Calculated properties

1. alpha-AlF$_{3}$ (space group R-3c, #167), point defect Ni$_\text{Al}$: DD-RSH-CAM r$_{min}$(Ni–F), charge state q = +1 1.72 angstrom, off-center displacement of Ni (charge state +1) 0.00 angstrom, r$_{min}$(Ni–F), charge state q = 0 1.84 angstrom, off-center displacement of Ni (charge state 0) 0.00 angstrom, r$_{min}$(Ni–F), charge state q = -1 1.93 angstrom, off-center displacement of Ni (charge state -1) 0.00 angstrom